Simulation summary

Task: estimate the PBEsol, at 300 K with vibrations result for Fe4ZnB4 (Pmmn).
Answer: finite-temperature volume V at 300 K (DFT-PBEsol, vibrations included) 8.46 Å³ per atom

Q: What does DFT-r2SCAN give for Pt3Ga2Al3Si (P3m1)?
A: The total magnetic moment per atom is 0.00 Bohr magnetons per atom.

Q: What does DFT-HSE06 give for Tl2TeO3 (P3)?
A: The theoretical direct band gap is 4.03 eV and the density is 6.48 g/cc.

Task: estimate the DFT-r2SCAN result for Nb2InC MAX phase (P63/mmc).
Answer: α_sol (flat surface) 48 %, LSPR quality factor −ε′/ε″ (λ = 633 nm) 0.00, optical reflectivity at a wavelength of 633 nm 46 %, light transmittance τv of a layer of thickness 10 nm under daylight illumination 24 %, ΔR between polarizations at 633 nm 4 points and mean imaginary relative permittivity ε″ due to interband transitions in the 800–2500 nm range 25.0